Simulation summary

Compound  Symmetry  System  Method  Remark  Result
Ta2Si  I4/mcm  neutral H interstitial, 24-atom cell, Ta-rich  GGA-PBE  doubtful: it includes the strain energy of another functional's geometry  energy of formation 0.11 eV
rhombohedral Ca3SiO5  R3m  neutral O vacancy defect (VO) (site 5 of 9), 27-atom host supercell, chemical potentials taken from the elemental phases  r²SCAN  -  energy of formation 6.12 eV
In4AlP4Sb  Cm  (010) face, 6.3-Å-thick slab  GGA-PBE  -  ionization potential (IP) 5.15 eV
ZrSiC2  P63mc  (11-20) face, 5.0-Å-thick slab  GGA-PBE  doubtful: the gap is so narrow that the bands may be crossed or inverted  calculated direct band gap 0.120 eV